AlF3 (amorphous), reaction Al(acac)* + 2 F* → Al vacancy + AlF2(acac)(g) at a top Al atom (originally bonded to 5 F), 1.39 nm² cell / RPBE//r2SCAN+rVV10 (remark: not checked against measurements; one site of one small amorphous model) / energy required for desorption of the etch product: 1.47 eV
non-crystalline HfO2 with 6.7 F atoms per square nanometre, reaction Hf(CO)* + 4 F* → Hf vacancy + HfF4(CO)(g) at a top Hf atom (originally bonded to 5 F and 1 O), 1.19 nm² cell / HSE06-D3(BJ)//r2SCAN+rVV10 (remark: not checked against measurements; a state may be metastable; one patch of a glass that a learned potential made; the surface is metastable, as it has a lower form) / energy required for desorption of the etch product: 4.01 eV
fluorinated monoclinic ZrO2(-111), with 18.0 F per nm², reaction Zr(CH3)2* + 2 F* → Zr vacancy + ZrF2(CH3)2(g) at a top Zr atom (originally bonded to already come out onto the surface, 6.4 Å from its site, and has 6 F), in a rebuilt form of the surface, 1.33 nm² cell / ωB97M-V//r2SCAN+rVV10 (remark: not checked against measurements; includes a rearrangement of the surface; the surface has many rebuilt forms, and lower ones may exist; the surface is metastable, as it has a lower form) / energy required for desorption of the etch product: 2.26 eV
fluorinated β-Ga2O3(010), with 11.6 F per nm², reaction Ga(CH3COO)2* + F* → Ga vacancy + GaF(CH3COO)2(g) at a top Ga atom (originally bonded to 3 F and 2 O), 1.37 nm² cell / rev-vdW-DF2//r2SCAN+rVV10 (remark: not checked against measurements; a state may be metastable; the surface is metastable, as it has a lower form) / energy required for desorption of the etch product: 4.93 eV
fluorinated α-Al2O3(0001) with 10.2 F/nm², reaction Al(TMEDA)* + 3 F* → Al vacancy + AlF3(TMEDA)(g) (TMEDA = tetramethylethylenediamine) at a top Al atom (originally bonded to 3 F and 3 O), in a rebuilt form of the surface, 1.37 nm² cell / rev-vdW-DF2//r2SCAN+rVV10 (remark: not checked against measurements; the starting site has a lower form; the surface has many rebuilt forms, and lower ones may exist) / energy required for desorption of the etch product: 4.19 eV
HfF4(100) surface, reaction Hf(CO)2* + 4 F* → Hf vacancy + HfF4(CO)2(g) at a top Hf atom (originally bonded to 6 F), 1.52 nm² cell / ωB97M-V//r2SCAN+rVV10 (remark: not checked against measurements) / energy required for desorption of the etch product: 3.93 eV
GaF3(01-12) (6-fold coordinated site), reaction Ga(CH3)2* + F* → Ga vacancy + GaF(CH3)2(g) at a top Ga atom (originally bonded to 6 F), 2.01 nm² cell / RPBE//r2SCAN+rVV10 (remark: not checked against measurements; a state may be metastable) / energy required for desorption of the etch product: 1.26 eV